Calculated properties

Pb2Cu(OH)4Cl2 in P4mm, #99 | r2SCAN+rVV10 | mh* along c: 0.64 mₑ
Tb2SiO4Se in Pbcm, #57 | r2SCAN | mh* (∥ b): 0.33 mₑ | mh* along a: 21 mₑ | mh* along c: 35 mₑ
C11H16O8 in P2_1, #4 | r2SCAN+rVV10 | mh* along a: 3.9 mₑ | mh* (∥ b): 5.4 mₑ
KTi2F7 in P2/m, #10 | r2SCAN+U | hole effective mass mh* at 12° from [001]: 21 mₑ | mh* (∥ b): 36 mₑ